Calculated properties

| Crystal | Symmetry | System | Functional | Remark | Lattice strain perpendicular to the (11$\bar{2}$0) planes [%] |
|---|---|---|---|---|---|
| TiAlB$_4$ | P6/mmm | under biaxial strain of -1.5% in the (11$\bar{2}$0) plane | DFT-r2SCAN | - | 0.280 |
| Ga$_2$Al$_4$AsBi$_5$ | P3m1 | under biaxial strain of +2% in the (11$\bar{2}$0) plane | DFT-PBEsol | doubtful | -1.522 |
| Al2TeO6 | P-31m | -3% biaxial strain in the (11-20) plane | DFT-HSE06 | - | 2.013 |
| Pd2Si | P-62m | -3% biaxial strain in the (11-20) plane | DFT-r2SCAN | - | 4.889 |